Calculations on orthorhombic Mn2Fe3Ga3 (#47) with r2SCAN yield a density of 7.71 g/cm³, an energy above competing phases of 47 meV/atom, a cohesive energy of 3.76 eV/atom and a states at Fermi level of 0.47 per eV per atom.

Calculations on orthorhombic AgMg2AlS4 (#31) with r2SCAN yield a density of 2.94 g/cm³, an energy above competing phases of 7 meV/atom and a cohesive energy of 4.00 eV/atom.

With r2SCAN, we obtain for orthorhombic CaO3 (#41) a density of 3.03 g/cm³, an energy above competing phases of 89 meV/atom and a cohesive energy of 4.19 eV/atom.

Calculations on CaAgO2 (C2/m) with r2SCAN yield a density of 5.60 g/cm³, an energy above competing phases of -12 meV/atom and a cohesive energy of 4.39 eV/atom.